DFT results

Q: What does DFT-HSE06 give for Rb3ScCl6 (space group R-3)?
A: The max. Γ phonon freq. (computed cell) is 281.1 cm⁻¹.

Q: What does DFT-r2SCAN give for ordered Mg0.5Zn0.5S (space group Cm)?
A: The max. Γ phonon freq. (computed cell) is 360.0 cm⁻¹.

Task: estimate the DFT-HSE06 result for Al2Ga4PAs5 (space group Pmm2).
Answer: max. Γ phonon freq. (computed cell) 414.9 cm⁻¹

Task: estimate the AM05 result for MgS (space group I-4m2) (on the lattice of MnS).
Answer: max. Γ phonon freq. (computed cell) 431.4 cm⁻¹

Q: What does DFT-r2SCAN give for TiSnO4 (space group Cmmm)?
A: The max. Γ phonon freq. (computed cell) is 785.2 cm⁻¹.

Task: estimate the DFT-HSE06 result for Na4Mg2Zn2SbAs3 (space group Fmm2).
Answer: max. Γ phonon freq. (computed cell) 277.8 cm⁻¹

Q: What does DFT-r2SCAN give for RbKAgAs (space group P2_1/m)?
A: The max. Γ phonon freq. (computed cell) is 219.9 cm⁻¹.

Task: estimate the DFT-r2SCAN result for Cu4TaNb3O12 (space group C2).
Answer: max. Γ phonon freq. (computed cell) 891.5 cm⁻¹ and enthalpy of mixing ΔH_mix from the C2/m end members CuNbO3 and CuTaO3 -1.699 meV atom⁻¹

Task: estimate the r²SCAN+D3(BJ) result for CsK2YNb2O8 (space group P-3m1).
Answer: max. Γ phonon freq. (computed cell) 896.0 cm⁻¹

Task: estimate the EAM (force field) result for Ti8Mo2NiPt (space group I4/mmm).
Answer: max. Γ phonon freq. (computed cell) 290.6 cm⁻¹

Task: estimate the MACE-MPA-0 (machine-learned potential) result for Rb3K3OTe2 (space group Fmm2).
Answer: max. Γ phonon freq. (computed cell) 304.3 cm⁻¹ and enthalpy of mixing ΔH_mix from the Fm-3m end members Rb6OTe2 and K6OTe2 7.405 meV atom⁻¹

Q: What does DFT-r2SCAN give for ZnTiN2 (space group P3m1)?
A: The max. Γ phonon freq. (computed cell) is 711.6 cm⁻¹.

Q: What does DFT-HSE06 give for HfZrTi2Ni4Ge4 (space group Pm)?
A: The max. Γ phonon freq. (computed cell) is 297.9 cm⁻¹ and the enthalpy of mixing ΔH_mix from the R3m end members HfTiNi2Ge2 and ZrTiNi2Ge2 is 0.070 meV atom⁻¹.

Task: estimate the PET-OMAD-S (machine-learned potential) result for IrTeS2 (space group C2/m).
Answer: max. Γ phonon freq. (computed cell) 392.0 cm⁻¹

Q: What does r²SCAN+D3(BJ) give for P2Te3 (space group C2/m)?
A: The max. Γ phonon freq. (computed cell) is 304.3 cm⁻¹.

Q: What does DFT-HSE06 give for ZnCd3SeS2Te (space group Cm)?
A: The max. Γ phonon freq. (computed cell) is 267.5 cm⁻¹ and the enthalpy of mixing ΔH_mix from the Cm end members Zn4SeS2Te and Cd4SeS2Te is 25.41 meV atom⁻¹.

Q: What does PET-OMat-S (machine-learned potential) give for antiperovskite La3InN (space group Pm-3m)?
A: The max. Γ phonon freq. (computed cell) is 304.3 cm⁻¹.

Task: estimate the MACE-MPA-0 (machine-learned potential) result for ZrTiO2 (space group P321).
Answer: max. Γ phonon freq. (computed cell) 541.1 cm⁻¹ and enthalpy of mixing ΔH_mix from the P-62m end members TiO and ZrO 28.98 meV atom⁻¹

Task: estimate the HSE06+D3(BJ) result for BiPTe2IBr (space group Pm).
Answer: max. Γ phonon freq. (computed cell) 315.6 cm⁻¹ and enthalpy of mixing ΔH_mix from the Pm end members BiPTe2I2 and BiPTe2Br2 2.291 meV atom⁻¹

Q: What does DFT-r2SCAN give for LiCuSi4P6 (space group Cm)?
A: The max. Γ phonon freq. (computed cell) is 529.1 cm⁻¹ and the enthalpy of mixing ΔH_mix from the Imm2 end members CuSi2P3 and LiSi2P3 is 5.676 meV atom⁻¹.

Q: What does PET-OMat-S (machine-learned potential) give for AcZn2PAs2N2 (space group Fmm2)?
A: The max. Γ phonon freq. (computed cell) is 932.4 cm⁻¹.

Q: What does MACE-MPA-0 (machine-learned potential) give for MnCoNi4 (space group Pmm2)?
A: The max. Γ phonon freq. (computed cell) is 286.2 cm⁻¹.

Task: estimate the SevenNet-l3i5 (machine-learned potential) result for ZrTiMnPd (space group P4mm).
Answer: max. Γ phonon freq. (computed cell) 250.1 cm⁻¹

Task: estimate the PET-OMat-S (machine-learned potential) result for CdSc2In (space group C2/m).
Answer: max. Γ phonon freq. (computed cell) 234.3 cm⁻¹